Computed values

SnS2 (Pnnm) / PET-MAD-S 1.6 (machine-learned potential) / lowest zone-center optical phonon frequency (negative if imaginary): -125.9 cm-1
Zr5V (C2/m) / DFT-HSE06 / lowest zone-center optical phonon frequency (negative if imaginary): -118.1 cm-1
CaZn3SSe3 (P3m1) / DFT-r2SCAN / lowest zone-center optical phonon frequency (negative if imaginary): 11.62 cm-1 / mean electronic dielectric constant ε∞: 5.494 / directionally averaged long-wavelength refractive index: 2.344
Pb6SSe5 (C2/m), +1% biaxial strain in the (100) plane / GFN1-xTB (tight binding) / lowest zone-center optical phonon frequency (negative if imaginary): -78.65 cm-1